amorphous mixed oxide of indium, gallium and zinc in the atomic proportions 5:1:6, O atom (bonded to 3 In and 1 Zn; 3.51 Å from the defect) at interstitial H (charge +1; as a hydroxyl; nearest metals In at 2.5 Å, In at 2.6 Å, In at 2.7 Å, Ga at 2.7 Å and Zn at 3.0 Å) by LAK on r2SCAN geometries (remark: such values missed their lab check; a learned potential made the glass) => ¹⁷O quadrupolar coupling constant C_Q 3.37 MHz
amorphous oxide of In and Ga in the atomic ratio 1:5, O atom (bonded to 2 In and 2 Ga at 1.88 to 2.42 Å), quenched sample no. 6, free of defects by HSE06 on r2SCAN geometries (remark: such values missed their lab check; a learned potential made the glass) => ¹⁷O quadrupolar coupling constant C_Q 3.61 MHz
amorphous oxide of In and Ga in the atomic ratio 2:1, O atom (bonded to 3 In and 1 Ga at 2.10 to 2.29 Å), quenched sample no. 5, free of defects by HSE06 on r2SCAN geometries (remark: such values missed their lab check; a learned potential made the glass; the sign means little, as η is near 1) => ¹⁷O quadrupolar coupling constant C_Q -2.07 MHz
amorphous mixed oxide of indium, gallium and zinc in the atomic proportions 3:1:1, O atom (bonded to 3 In; 2.86 Å from the defect) at interstitial H (charge -1; as H on metal; nearest metals Ga at 1.8 Å, In at 1.9 Å, Zn at 3.0 Å, In at 3.4 Å and In at 3.4 Å) by LAK on r2SCAN geometries (remark: such values missed their lab check; a learned potential made the glass; usually not the lowest form at this charge) => ¹⁷O quadrupolar coupling constant C_Q 4.54 MHz